SiO2 on Si0.75Ge0.25(001) strained to Si, Si dangling bond (backed by two Si and one Ge, a centre of the Pb family) near the interface, 0.9 Å into the Si0.75Ge0.25 from interface 1, total charge -1, reaction: Si-H + H in a bond of the channel → bare Si + H2; HISS (remark: one path at one site in one model; the bonds that change differ from those named; the products have a lower arrangement; the same calculation in HSE06 missed its lab check); energy of the final state relative to the neutral dangling bond alone, H2 in the gas and an electron at the conduction edge of Si0.75Ge0.25: -0.04 eV